Crystal  Symmetry  Method  Theoretical energy gap [eV]  experiment
Rb2ZnPH  P21/m  HSE06  2.5  -
NaLiUCl6  P-31c  HSE06  3.3  -
tetragonal LaPt$_{3}$P  #107  HSE06  0.0  LaPt3P (antiperovskite-based tetragonal, P4/nmm): band gap = 0 eV (a metal, no gap)
Rb3VOF5  I4mm  HSE06  4.2  -
TiFe2Rh  F-43m  r²SCAN  0.0  -
Rb3CeF6  Fm-3m  HSE06  2.8  -
monoclinic Rb$_{2}$Tl$_{2}$PdO$_{6}$  #12  HSE06  2.9  -
monoclinic Cs$_{3}$La$_{2}$PuSe$_{6}$  #12  r2SCAN+rVV10  1.0  -
trigonal Cm$_{2}$O$_{2}$(CN$_{2}$)  #164  HSE06  4.6  -
triclinic C$_{8}$H$_{14}$CoO$_{12}$  #2  HSE06  3.1  -
monoclinic AgCuRe$_{2}$O$_{8}$  #12  HSE06  2.1  -
Sr2RuN2  I4/mmm  HSE06  0.0  -
tetragonal PaRu$_{2}$Au  #123  HSE06  0.0  -
rhombohedral Bi$_{3}$Cu$_{2}$Sb$_{3}$O$_{14}$  #166  HSE06  1.8  -
Mo1 O8 Ti1 Y2  #82  HSE06  3.8  -
orthorhombic Sr$_{2}$MnAlTe$_{5}$  #36  HSE06  0.0  -
rhombohedral KCuCl$_{2}$  #166  HSE06  4.8  -
monoclinic Na$_{3}$PaTi$_{2}$Te$_{6}$  #12  HSE06  0.7  -
Tl2InNpI6  R3  HSE06  2.8  -
Rb2PbSi2O7  C2/c  HSE06  3.7  -
Sr3P4  Fdd2  HSE06  1.5  -
monoclinic Na$_{3}$Hg$_{2}$F$_{8}$  #12  HSE06  0.0  -
hexagonal BiNi$_{2}$Se$_{2}$  #194  HSE06  0.0  -
monoclinic Ba$_{2}$Sr$_{3}$As$_{4}$  #14  HSE06  1.3  -